Simulation summary

## Li2CaGeO4 (lithium calcium germanate) (I-42m)
r2SCAN results
heat of formation: -2.5 eV/atom

## ZnBe3Te4 (P-43m)
r2SCAN results
heat of formation: -0.5 eV/atom

## YSc15Ge16O56 (R-3m)
r2SCAN results
heat of formation: -2.8 eV/atom

## CaCu2Zn9 (I41/amd)
r2SCAN results
heat of formation: -0.2 eV/atom

## TiAu2 (I4/mmm)
r2SCAN results
heat of formation: -0.5 eV/atom

## AgCdAlTe3 (Cm)
HSE06+D3 results
heat of formation: -0.4 eV/atom

## InAsTe3 (P21/c)
r2SCAN+rVV10 results
heat of formation: -0.1 eV/atom

## ZrSnO4 (Cmmm)
r2SCAN+rVV10 results
heat of formation: -2.8 eV/atom

## Mg11Mn2O13 (Immm)
r2SCAN+U results
heat of formation: -2.9 eV/atom

## Bi7CuV8O32 (P1)
r2SCAN results
heat of formation: -2.0 eV/atom

## Mn2Cr3O12 (P21/c)
r2SCAN+U results
heat of formation: -1.7 eV/atom

## Cu2InGaO4 (P-3m1)
HSE06 results
heat of formation: -1.3 eV/atom

## HfTa2C3 (Immm)
r2SCAN results
heat of formation: -0.8 eV/atom

## CuCd2InS4 (I-42m)
HSE06 results
heat of formation: -0.7 eV/atom

## LaMgGa (P-62m)
HSEsol results
heat of formation: -0.6 eV/atom

## In16Ge15RuTe48 (P31m)
r2SCAN+rVV10 results
heat of formation: -0.2 eV/atom